First-principles data

amorphous Si2N2O with 1.7 NH2, 3.4 OH and 3.4 NH per nm², aniline adsorbed, 1.18 nm² cell / r2SCAN+rVV10 (remark: not checked against measurements; one patch of a glass that a learned potential made; the slab has a lower form) / molecular ΔE_ads (negative for binding): -0.84 eV
interstitial N at the (211) twin boundary in θ-CuAl2, most stable interstitial site, one solute atom per 0.74 nm² / DFT (r2SCAN) (remark: not checked against measurements) / energy change on segregation from an interstitial site in bulk CuAl2 (negative if energetically favourable): -0.22 eV
gas-phase dissociation iPrNH2 → NHiPr + H, parent molecule: isopropylamine / CCSD(T)//ωB97X-D3(BJ) (remark: not checked against measurements) / bond dissociation energy (BDE) at 0 K: 4.26 eV
polar orthorhombic (space group No. 29) ZrO2 with Ce on 12.5% of cation sites, the dopants arranged to fill adjacent cation planes normal to c in turn, cell and ions relaxed to zero stress, Zr28Ce4O64 cell, single-domain state, 1 along the long axis, 3 along P measured from the fluorite phase / r2SCAN+rVV10 (remark: not checked against measurements) / piezoelectric charge coefficient (d33): -3.2 pm/V / piezoelectric charge coefficient (d31): -1.5 pm/V / piezoelectric charge coefficient (d32): -3.9 pm/V / piezoelectric charge coefficient (d15): -1.8 pm/V / piezoelectric charge coefficient (d24): 8.6 pm/V / film piezoelectric modulus d33,f under substrate clamping, along c: -5.05 pm/V
Si0.5Ge0.5(100) with coadsorbed OH (on every dimer Si) and H (on every dimer Ge) in an alternating-side pattern along the row, etch step (*Ge)(*GeH)(*Si)Si(OH) + H2O(g) → (*Ge)(*GeH)Si(OH)2 + *SiH (H2O breaking the Si-Si back bond), target Si bound before the step to O at 1.66 Å, another Si at 2.36 Å and two Ge neighbours at 2.40 and 2.47 Å, 2.36 Å bond severed, in-plane cell area 1.22 nm² / transition-state theory on r2SCAN+rVV10 (remark: this method missed its lab check on barriers; one random arrangement of the alloy) / log10 of the forward rate per vacant site (s⁻¹) from the gas at a reactant partial pressure of 1 Torr and 25 °C: -15.6 / log10 of the forward rate per vacant site (s⁻¹) from the gas at a reactant partial pressure of 1 Torr and 250 °C: -8.2 / log10 of the forward rate per vacant site (s⁻¹) from the gas at a reactant partial pressure of 1 Torr and 600 °C: -4.2 / log₁₀ of the surface reaction rate constant k (s⁻¹) from the adsorbed state at 25 °C: -15.3 / log₁₀ of the surface reaction rate constant k (s⁻¹) from the adsorbed state at 250 °C: -3.5 / log₁₀ of the surface reaction rate constant k (s⁻¹) from the adsorbed state at 600 °C: 2.7
SiH3CH3 adsorbed on the F-precovered (14.5 nm⁻²), Si-terminated (112) surface of tetragonal MoSi2, cell cross-section 1.24 nm^2 / rev-vdW-DF2 (remark: the surface itself rearranges; the layer has a lower arrangement that the search missed; may include a further rebuilding of the surface) / intramolecular C–H bond length of the adsorbed species: 1.10 angstrom / intramolecular C–Si bond length of the adsorbed species: 1.88 angstrom / intramolecular Si–H bond length of the adsorbed species: 1.49 angstrom
amorphous In-Zn oxide (In:Zn = 1:1), H atom (of a hydroxyl; nearest O at 0.993 and 1.67 Å; its O has Zn at 2.02 Å (which has 4 O), In at 2.19 Å (6 O)) at interstitial H (charge -1; as a hydroxyl; nearest metals Zn at 2.5 Å, Zn at 2.5 Å, Zn at 2.6 Å, In at 2.6 Å and In at 2.6 Å) / DFT (r2SCAN) (remark: such values missed their lab check, which had only other elements; a learned potential made the glass; metals trap two of the electrons, and in HSE06 such forms are almost never as stable as charge +1) / ²H QCC (C_Q): 0.206 MHz / electric field gradient asymmetry parameter: 0.03
P at the coherent interface of Rh(111) with Ru(0001), one solute atom per 0.75 nm², matched at 1:1 surface cells, rotated by 0°, Ru strained by -0.6% and -0.6% / RPBE (remark: not checked against measurements; an idealized interface, with no sites tried inside the Ru) / lowest segregation energy, referenced to a substitutional site in bulk Rh (negative values favour segregation): -0.03 eV
isolated Ca⁰–Co⁰ atom pair, lowest-lying state found, taken as positive with the positive pole at Co / scalar-relativistic r2SCAN / dipole moment with the atoms 0.5 Å apart: -3.37 D / dipole moment with the atoms 0.6 Å apart: 2.15 D / dipole moment with the atoms 0.7 Å apart: -0.18 D / dipole moment with the atoms 0.8 Å apart: -1.05 D / dipole moment with the atoms 0.9 Å apart: -1.81 D / dipole moment with the atoms 1 Å apart: -2.59 D
a single Cu adatom at an A step (with a square microfacet) of Ir(111) / RPBE / adatom energy at the step bottom relative to the terrace: -0.778 eV
amorphous InGaZnO4 with a low mass density of 4.75 g cm⁻³, Ga atom (bonded to 4 O; 2.05 Å from the defect) at an O vacancy (charge 0; the missing O was bonded to 2 Ga and 1 Zn; nearest metals Ga at 2.1 Å, Ga at 2.4 Å, Zn at 2.6 Å, In at 3.6 Å and In at 3.6 Å) / LAK on r2SCAN geometries (remark: such values missed their lab check; a learned potential made the glass) / C_Q(⁷¹Ga): -16.5 MHz
the gas-phase dissociative electron attachment e⁻ + TaCl4(OCH2CF3) → TaCl4⁻ + OCH2CF3 / B2GP-PLYP-D3(BJ)//ωB97X-D3(BJ) (remark: not checked against measurements; a ground state's spin is unsure) / thermochemical reaction threshold ΔE(0 K): 2.48 eV
m-hafnium oxide, Be_Hf defect, ground-state structure at each charge state q / DD-r2SCAN (remark: not checked against measurements) / defect relaxation volume in charge state -2 at EF = E_VBM: 6.1 Å3 / relaxation volume ΔV_rel of the -2 charge state, Fermi energy at the conduction band edge: 3.6 Å3 / slope of defect formation energy vs. (001) biaxial tensile strain, charge state -2, Fermi level at VBM: -54 meV/% / strain derivative of the defect formation energy under uniaxial tension along [100], charge state -2, Fermi level at the VBM: -130 meV/%
α-cristobalite SiO2(101) with 4.9 single silanols per nm², etch step (*CH2)2(*O)SiF + H(g) → (*CH2)(*O)SiHF + *CH2• (H• breaking the Si-C back bond, from the Si side; CH2 in place of two of the site's O neighbours), 1.63 nm² cell / transition-state theory on ωB97M-V//r2SCAN+rVV10 (remark: r2SCAN+rVV10 missed its lab check on barriers; semilocal DFT tends to lower or remove radicals' barriers) / base-10 logarithm of the forward rate per unoccupied site in s⁻¹, from the gas at 1 Torr, 25 °C: -11.6 / base-10 logarithm of the forward rate per unoccupied site in s⁻¹, from the gas at 1 Torr, 250 °C: -4.7 / base-10 logarithm of the forward rate per unoccupied site in s⁻¹, from the gas at 1 Torr, 600 °C: -1.0
isolated Zn⁰–Lu⁰ atom pair, lowest-energy electronic solution found, vs. two non-interacting atoms / scalar-relativistic MP2 (remark: not checked against measurements) / E_int at R = 1.5 Å: 17.83 eV / E_int at R = 1.6 Å: 12.28 eV / E_int at R = 1.8 Å: 6.063 eV / E_int at R = 2.2 Å: 1.377 eV / E_int at R = 2.4 Å: 0.415 eV / E_int at R = 2.6 Å: -0.027 eV
NH3-covered Si-terminated MnP-type RhSi(011) (cell setting b < a < c), cell cross-section 1.58 nm^2 / rev-vdW-DF2 / work function Φ at 0.6 nm⁻²: 4.08 eV / mean Bader charge per adsorbate at 0.6 per nm²: 0.01 e / work function Φ at 2.5 nm⁻²: 2.49 eV / mean Bader charge per adsorbate at 2.5 per nm²: -0.03 e / work function Φ at 3.8 nm⁻²: 2.05 eV / mean Bader charge per adsorbate at 3.8 per nm²: -0.08 e
AlN(0001) fully covered by NH2 and NH3 in a 3:1 ratio, one per top Al site, reaction N-H* + MoO2Cl2 → N-MoO2Cl* + HCl, 1.00 nm² slab cell, gas phase at 10 Pa / transition-state theory on ωB97M-V//r2SCAN+rVV10 (remark: r2SCAN+rVV10 missed its lab check on sticking probabilities; a higher saddle may lie on the way; a lower path may exist; includes a surface proton's move; other bonds change too; the adsorbed by-product has given its proton to another atom; the polar slab has an unscreened field; the saddle may be that of another motion) / log10(r_net / s⁻¹) per site at 150 °C, competing reactions neglected: -2.4 / log10(r_net / s⁻¹) per site at 250 °C, competing reactions neglected: -2.3 / log10(r_net / s⁻¹) per site at 350 °C, competing reactions neglected: -2.3 / log10(r_net / s⁻¹) per site at 450 °C, competing reactions neglected: -2.2
reaction Mo((CH3)3CN)2(N(CH3)2)2* → Mo((CH3)3CN)2(CH3NCH2)(N(CH3)2)* + H* on Mo(110) precovered with 9.1 H per nm², cell cross-section 1.75 nm^2 / rev-vdW-DF2 (remark: this method missed its lab check on clean surfaces' barriers) / forward activation barrier from the adsorbed reactant: 0.39 eV / TS energy vs. gas-phase reactant: -3.77 eV / ΔΔE_TS (covered − clean, each vs. gas phase): 0.49 eV
reaction Ti(cyclo[CCHCHCHCHCH])* → Ti* + cyclo[CCHCHCHCHCH]* on Al-terminated γ-TiAl(110) / harmonic transition-state theory on r2SCAN+rVV10//rev-vdW-DF2 (remark: the same calculation in rev-vdW-DF2 missed its lab check on barriers; the energy of spin polarization is rev-vdW-DF2's; no saddle was found on the path; the slab's lower magnetic state isn't used) / lg(k_fwd/s⁻¹) at 200 °C: -6.9 / lg(k_fwd/s⁻¹) at 300 °C: -3.1 / lg(k_fwd/s⁻¹) at 400 °C: -0.4
gas-phase dissociative ionization e⁻ + Al(MeCp)Me → AlMe + MeCp⁺ + 2 e⁻ / CCSD(T)//ωB97X-D3(BJ) (remark: not checked against measurements; a ground state's spin is unsure) / thermochemical reaction threshold ΔE(0 K): 9.99 eV
beta-magnesium silver antimonide, r2SCAN-optimized geometry / PBEsol + Boltzmann transport with a constant relaxation time (remark: the same calculation in r2SCAN missed its lab check on Hall coefficients for a constant mean free path) / ordinary Hall coefficient R0 at 295 K in a weak field parallel to a (negative for electron-like carriers): 10.2 ×10⁻¹⁰ m³/C / RH (ordinary, B → 0, B ∥ c, T = 295 K, negative if electron-like): -5.38 ×10⁻¹⁰ m³/C / ordinary ⟨RH⟩ (295 K, B → 0, orientation average): 5.02 ×10⁻¹⁰ m³/C
BF3 on NH2/H-terminated Si(100)-(2×1), one of each per dimer, with the NH2 groups all on one side of the dimer row, molecularly adsorbed at 0.85 per nm² / RPBE-D3//r2SCAN+rVV10 (remark: not checked against measurements) / adsorption energy (negative if bound): -1.11 eV
Cu3Ti-type Cu3Sn, r2SCAN-relaxed structure, a < c < b / DFT (r2SCAN) / Sharvin conductance per unit area through the (111) plane: 0.778 ×10¹⁵ S/m²
amorphous Si3N4 with 4.3 NH2 and 4.3 NH per nm², reaction [C5H7O2]* + WF6 → F* + [C5H7O2]WF5 at a full inhibitor layer of acetylacetone (enol) (bound by Hacac + NH2* → C5H7O2* + NH3; 3.4 per nm²), less one molecule per cell,, 1.16 nm² cell, gas at 10 Pa / transition-state theory on rev-vdW-DF2//r2SCAN+rVV10 (remark: not checked against measurements; from a constrained structure, not a true saddle; its edge-sharing tetrahedra may be unusually reactive; one patch of a glass that a learned potential made; the slab has a lower form; with estimated vibrations) / log10(r_net / s⁻¹) per site at 250 °C, competing reactions neglected: -21.2 / log10(r_net / s⁻¹) per site at 400 °C, competing reactions neglected: -16.3 / log10(r_net / s⁻¹) per site at 550 °C, competing reactions neglected: -13.1
a Ga dangling bond (backed by three N) with added F near the interface of SiO2 on the polar faces of GaN, 0.7 Å into the GaN from interface 1, the Ga face, (0001), of GaN against SiO2 / DFT (r2SCAN) (remark: one site in one model; the site was built around H, so may be tight; a lower structure may be missing; an unsure charge correction; not checked against measurements) / binding energy (positive if bound) relative to interstitial F 4.9 Å into the GaN (Fermi level at the VBM of GaN): 1.96 eV
bare W(110), reaction Hf(OtBu)4 → C16H35HfO4* + H* (by C-H scission; Hf(OtBu)4 = tetrakis(tert-butoxo)hafnium) at a full inhibitor layer of acetylacetone (enol) (bound by Hacac → C5H7O2* + ½ H2; 2.7 per nm²), less one molecule per cell,, 1.48 nm² cell / rev-vdW-DF2//r2SCAN+rVV10 (remark: not checked against measurements) / ETS relative to the separated reactants: -0.19 eV / shift of the transition-state energy by the inhibitor, inhibited less uninhibited surface, each at its best site: 2.03 eV / ΔE, separated reactants → adsorbed products: -0.92 eV
a-In–Ga–Zn–O with cation ratio In:Ga:Zn = 1:4:1, O atom (bonded to 2 In and 2 Ga; to 1 In and 2 Ga without the defect; 2.44 Å from the defect) at interstitial H (charge -1; as H on metal; nearest metals Ga at 1.6 Å, Ga at 2.2 Å, Ga at 3.2 Å, Ga at 3.3 Å and In at 3.4 Å) / DFT (r2SCAN) (remark: not checked against measurements; a learned potential made the glass; usually not the lowest form at this charge; includes a lasting rearrangement of the glass; without the cell's charged background, about 0.2 eV higher per unit of positive charge; with the core hole its sign may differ) / ΔEB(O 1s, initial state) with respect to the pristine-film O average: -0.23 eV / initial-state oxygen 1s core-electron binding energy minus that of the same atom without the defect: 0.00 eV
Mg substituting for Si at the (011) twin boundary in C54 TiSi2, 3.53 solute atoms per nm², with a the shortest axis and c the longest / r2SCAN + Landauer transport (remark: this method missed its lab check on pure metals' clean boundaries; the solute hardly binds there; the solute's site lies off the boundary plane; may not be converged) / solute-induced increase in specific grain boundary resistance: 0.804 fΩ m² / specific resistance: 1.63 fΩ m² / 1 − T̄ (T̄ = mean electron transmission probability): 49.9 % / Landauer–Büttiker conductance per unit area: 0.3062 ×10¹⁵ S/m²
gas-phase ion-pair formation e⁻ + Sb(OMe)3 → Sb(OMe)2⁺ + OCH3⁻ + e⁻ / PBE0-D3(BJ)//ωB97X-D3(BJ) (remark: not checked against measurements) / thermochemical reaction threshold ΔE(0 K): 8.68 eV
acid–base equilibrium [IrCl(H2O)5]²⁺ ⇌ H⁺ + [IrCl(OH)(H2O)4]⁺ in aqueous medium / PBE0-D3(BJ)/SMD//B3LYP-D4 with 12 explicit outer waters (remark: the same calculation in ωB97M-V/SMD missed its lab check; the method's mean absolute error on like measurements is 2.2 log units) / −log Ka at 25 °C: 2.4
the reaction SiH2N(CH3)2* → N(CH3)2* + SiH2* on Si-terminated NiSi2(111) / rev-vdW-DF2 / dTS(N-Si), breaking bond: 2.97 angstrom / imaginary frequency of the transition state (magnitude, rigid slab): 76 1/cm / net QTAIM charge on the adsorbate in the transition state: -0.45 e / ZPE correction to Ea,fwd: -0.07 eV
surface reaction CH3N_ads → CH3_ads + N_ads on single-crystal Ru(10-11) / rev-vdW-DF2 / dTS(C-N), breaking bond: 2.04 angstrom / imaginary frequency of the transition state (magnitude, rigid slab): 576 1/cm / net QTAIM charge on the adsorbate in the transition state: -0.80 e / ZPE correction to Ea,fwd: -0.14 eV